Q: What does r2SCAN0 give for Sb3Cl14Br in I4/m?
A: The theoretical direct gap Eg,dir is 2.151 eV.

Task: estimate the DFT-PBEsol result for PbSiO4 in F-43m, #216 (lattice parameters set to SnSiO4 values).
Answer: minimum optical phonon frequency ω_min at the Γ point (imaginary modes negative) -221.5 cm^-1

Q: What does SevenNet-l3i5 (machine-learned potential) give for Y2FePt3Si4 in P-4m2, #115?
A: The minimum optical phonon frequency ω_min at the Γ point (imaginary modes negative) is 58.40 cm^-1.

Q: What does DFT-r2SCAN give for BaGa6 in Cmcm, #63?
A: The V/N is 22.0 A^3/atom.